Ba4GeTeBr2 (No. 10); DFT (PBEsol); GH 12.85 GPa; isotropic Young's modulus in the Voigt–Reuss–Hill (VRH) scheme 32.38 GPa; polycrystalline Poisson's ratio ν (Hill average) 0.260; polycrystalline P-wave velocity 2.855 km s⁻¹; vt (polycrystal) 1.626 km s⁻¹; Debye temperature (elastic) 158.9 K
SrSnS2 (100) surface (No. 11), 8.4 Å film; vdW-DF2; computed Eg^dir 1.505 eV
Nb5Si3 (No. 69), Au-on-Si substitution (site 2 of 3), 1 in 12; r2SCAN+rVV10 (remark: doubtful); energy of substitution 2.35 eV
hexagonal Nb5Ge3, neutral Nb vacancy (8-fold site), 32-atom cell, Ge-rich; AM05 (remark: doubtful: it includes the strain energy of another functional's geometry); defect formation enthalpy ΔHf 1.00 eV
Cu2SiS3 (010) surface (No. 43), 11.0 Å film; HSE06 hybrid DFT; electron affinity χ 3.92 eV
HfGe (001) surface (No. 225), 5.4 Å film; r2SCAN+SOC; specific surface energy 1.07 J m⁻²
FeSn4 (P4/mcc), (101) surface, 6.4 Å film; HSE06 hybrid DFT; computed band gap 0.00 eV
Rb2ZnGeSe4 (I-42m); HSE06 hybrid DFT; unit-cell edge length a 8.357 Å; cell length c 6.659 Å
Mg3Y3CuZn2 (10-10) surface (No. 189), 19.2 Å film; r2SCAN meta-GGA; workfunction 3.10 eV
La2Ni2GeSi (No. 187), neutral Si vacancy, 24-atom cell, from the pure elements; DFT (PBEsol); defect formation enthalpy ΔHf 2.62 eV
RhCo3N (No. 221), neutral N vacancy, 40-atom cell, from the pure elements; PET-OMat-S (machine-learned potential); defect formation enthalpy ΔHf 0.12 eV
MnCuFeGe3 (Imma); DFT (PBEsol); enthalpy of formation -0.08 eV atom⁻¹
LaPtGe3 (No. 107), Hf-on-La substitution, 1 in 5; HSE06 hybrid DFT; DOS within ~0.4 eV of EF 0.237 states/eV per atom
ZnSb2 (100) surface (No. 96), 8.9 Å film; HSE06 hybrid DFT; computed band gap 1.39 eV
Na2Li2NpO5 (Cm); MACE-MPA-0 (machine-learned potential); mean atomic volume 12.2 A^3/atom
Zr2Ru3PdSi3 (No. 38); PET-OMAD-S (machine-learned potential) (remark: without LO-TO splitting); highest phonon wavenumber at q = 0 (without LO–TO splitting) 406 cm⁻¹
Cd5HgS3Se3 (No. 156), neutral Cd-on-Hg antisite, 48-atom cell; HSE06 hybrid DFT; mean outward NN displacement Δr around the defect -0.012 Å; maximum atomic displacement in the host lattice 0.013 Å
RbScO2 (110) surface (No. 122), 10.5 Å film; DFT-LDA; E_vac − E_VBM 4.63 eV
CsKIn2I4 (No. 10), neutral In vacancy (site 1 of 2), 32-atom cell; DD-RSH-CAM; net spin magnetisation per cell 1 Bohr magnetons; highest spin magnetic moment among all atomic sites 0.088 Bohr magnetons
K2NbSnO6 (No. 225), neutral Sn vacancy, 40-atom cell; r2SCAN+rVV10; DOS within ~0.4 eV of EF 0.329 states/eV per atom
TeSO4 (No. 46); HSE06 hybrid DFT; mean atomic volume 15.3 A^3/atom
VGaO2 (No. 166); DFT (PBEsol); incompressibility 104 GPa
Bi3SeS3 (P21/m), (010) surface, 5.7 Å film; r2SCAN meta-GGA; DOS within ~0.2 eV of EF 0.338 states/eV per atom
NaBi3O4Br2 (110) surface (No. 38), 5.9 Å film; PET-OMat-S+D3(BJ) (machine-learned potential); specific surface energy 0.77 J m⁻²